Computed values

PBEsol ΔSCF on HSE06 geometries gives a Ga atom (bonded to 3 N at 1.90 to 1.93 Å; 1.9 Å from the defect's centre; 0.8 Å into the GaN from the interface at the Ga face (0001) of GaN) at an N vacancy (charge +1; 1.4 Å into the GaN from the interface at the Ga face (0001) of GaN) in a stack of Si3N4 on the polar faces of GaN (remark: atoms' shifts narrowly missed their lab check; one small model of the interface) a Ga 2p XPS chemical shift relative to the average binding energy inside defect-free GaN of 0.52 eV, a Ga 2p initial-state shift with respect to the average binding energy in the interior of the GaN without the defect of 0.87 eV and a Ga 2p CLS, final-state term (zero at the mean line inside defect-free GaN) of -0.35 eV.
rev-vdW-DF2 gives an ordered monolayer of the carboxylic acid C9H18O2 (R-COOH → RCOO* + H*, R = octyl, H* on a surface anion) on bare (001)-oriented monoclinic WO3 surface (remark: not checked against measurements; a small difference, which magnifies errors; at one density or more, protons moved, so the layer isn't quite the equation's product) a reaction energy per additional molecule as coverage goes from 1.84 to 3.69 nm⁻² (negative if favourable) of -2.0 eV.
HSE06 on r²SCAN geometries predicts that an In atom (neighbours O at 2.04, 2.14, 2.28, 2.41 and 2.58 Å; H at 1.78 Å; nearest metal In at 3.14 Å; 1.78 Å from the defect) at an O vacancy holding one H (charge -1; as H on metal; the missing O was bonded to 2 In and 1 Zn; nearest metals Zn at 1.4 Å, Ga at 1.5 Å, In at 2.4 Å, Zn at 2.9 Å and Zn at 3.5 Å) in amorphous InGaZnO4 (cooled at 3 K/ps) (remark: such values missed their lab check, which had only other elements; a learned potential made the glass; metals trap two of the electrons, and in HSE06 such forms are almost never as stable as charge +1) has a ¹¹⁵In quadrupole coupling C_Q (eQV_zz/h) of -340 MHz and an electric field gradient asymmetry parameter of 0.82.
DD-PBE0 on HSE06 geometries gives the complex formed by a phosphorus-on-silicon substitution and a silicon-site vacancy in 4H-carborundum (P6_3mc) (4H polytype, charge -2, spin 1/2, on the hexagonal site of Si and the quasi-cubic site of Si, about C1 symmetry, nucleus: Si with 4 C at 1.83 to 1.90 Å, 1.83 Å from the atom with the most spin) (remark: the isotropic part lacks core polarization) a ²⁹Si Fermi contact term of 28.9 MHz and an axial component b of the ²⁹Si hyperfine tensor (A∥ = a + 2b) of 0.72 MHz.
PBE0-D3(BJ)//ωB97X-D3(BJ) predicts that gas-phase dissociative attachment (e + TiF(OH)2 → OH + TiF(OH)⁻) (remark: not checked against measurements) has a thermochemical reaction threshold ΔE(0 K) of 4.46 eV.
r²SCAN on r²SCAN+rVV10 geometries predicts that intact adsorbed TaCl5 on amorphous Al2O3 surface at a coverage of 7.2 F atoms per nm² (coverage 0.90 per nm²) (remark: one small patch, and a learned potential made the glass; the surface is metastable, as it has a lower form; a bond of the surface opens) has a change in vacuum level on adsorption (after minus before) of -0.12 eV.
r²SCAN gives an In atom (bonded to 6 O; 2.23 Å from the defect) at an O vacancy (charge +2; the missing O was bonded to 3 In and 1 Ga; nearest metals In at 2.2 Å, In at 2.3 Å, In at 2.4 Å, Ga at 2.4 Å and In at 3.1 Å) in amorphous In-Ga-Zn oxide (In:Ga:Zn = 4:1:1) (remark: not checked against measurements; a learned potential made the glass; without the cell's charged background, about 0.2 eV higher per unit of positive charge; with the core hole its sign may differ) an In 1s binding energy shift in the initial-state approximation, relative to the In mean in the pristine film of 0.72 eV and an In 1s binding energy shift in the initial-state approximation, relative to the same atom without the defect of 0.78 eV.
rev-vdW-DF2//r²SCAN+rVV10 gives the reaction C4H9S* → C4H9* + S* at a full inhibitor layer of butanethiol (bound by BuSH → C4H9S* + ½ H2; 5.9 per nm²) on bare Mo(110) (1.54 nm² cell) (remark: r2SCAN+rVV10 missed its lab check on layers' densities and losses; the products may lie far above their lowest places) a reaction energy before product desorption of -0.01 eV.